Computed values

| formula | space group | case | theory | remark | result |
|---|---|---|---|---|---|
| MgCu2Zn4 | I4/mmm | Mn substituting for Mg, 1 in 4 | r2SCAN | - | unit cell dimension a 6.334 Å; unit-cell parameter c 4.903 Å; average of the 20 shortest interatomic distances from the doping site 3.093 Å; lattice volume change on a per-atom basis -1.052 % |
| CaZrSi2O7 | C2 | Ga substituting for Si, 1 in 6 | HSE06 | - | unit cell dimension a 6.889 Å; cell length b 8.785 Å; unit-cell parameter c 4.727 Å; average of the 4 shortest interatomic distances from the doping site 1.831 Å; lattice volume change on a per-atom basis 2.500 % |
| W2RuSe4 | P-1 | bromine substituting for selenium (Br_Se) (site 3 of 4), 1 in 16 | r2SCAN | - | unit cell dimension a 6.678 Å; cell length b 6.696 Å; unit-cell parameter c 6.848 Å; average of the 3 shortest interatomic distances from the doping site 2.618 Å; lattice volume change on a per-atom basis -0.137 % |
| Mg3Ir2Cu | C2/m | nickel substituting for iridium (Ni_Ir), 1 in 8 | r2SCAN | - | unit cell dimension a 4.300 Å; cell length b 12.96 Å; unit-cell parameter c 3.163 Å; average of the 14 shortest interatomic distances from the doping site 2.846 Å; lattice volume change on a per-atom basis -0.454 % |
| Mg2Cd3HgTe6 | P3m1 | Al substituting for Hg, 1 in 4 | r2SCAN | - | unit cell dimension a 4.629 Å; unit-cell parameter c 22.49 Å; average of the 4 shortest interatomic distances from the doping site 2.660 Å; lattice volume change on a per-atom basis -0.066 % |
| molybdenum trioxide-II | P21/m | yttrium substituting for molybdenum (Y_Mo), 1 in 8 | r2SCAN+rVV10 | - | unit cell dimension a 3.960 Å; cell length b 3.689 Å; unit-cell parameter c 7.215 Å; average of the 4 shortest interatomic distances from the doping site 2.228 Å; lattice volume change on a per-atom basis 1.468 % |
| LaOAt | - | free-standing 2D crystal | HSE06 | - | unit cell dimension a 4.171 Å; vertical height h between the lowest and highest atoms 6.395 Å |
| YMnAlS4 | Imma | tin substituting for aluminum (Sn_Al), 1 in 4 | r2SCAN | not the ground state | unit cell dimension a 7.517 Å; cell length b 7.656 Å; unit-cell parameter c 10.69 Å; average of the 4 shortest interatomic distances from the doping site 2.540 Å; lattice volume change on a per-atom basis 2.794 % |
| Be4FeSi | F-43m | manganese substituting for iron (Mn_Fe), 1 in 8 | r2SCAN | - | unit cell dimension a 5.816 Å; average of the 16 shortest interatomic distances from the doping site 2.434 Å; lattice volume change on a per-atom basis 0.317 % |
| TiWMn4 | F-43m | - | r2SCAN | - | unit cell dimension a 6.645 Å |
| Ba2SrCl6 | P-62m | sulfur substituting for chlorine (S_Cl) (12-fold site), 2.78% S | HSE06 | - | unit cell dimension a 8.058 Å; unit-cell parameter c 4.509 Å; average of the 12 shortest interatomic distances from the doping site 3.410 Å; lattice volume change on a per-atom basis 0.236 % |
| La2W2O9 | P-1 | yttrium substituting for lanthanum (Y_La) (site 1 of 2), 1 in 4 | HSE06 | - | unit cell dimension a 6.950 Å; cell length b 7.276 Å; unit-cell parameter c 7.228 Å; average of the 9 shortest interatomic distances from the doping site 2.515 Å; lattice volume change on a per-atom basis -3.706 % |